When gaseous Ga(OEt)3 is calculated with PBE0-D3(BJ), the Ga-O bond distance, center to ligand is 1.766 Å, the intrinsic atomic orbital charge on the central Ga is 1.22 e and the q(Ga) of the central atom from Bader analysis is 1.87 e.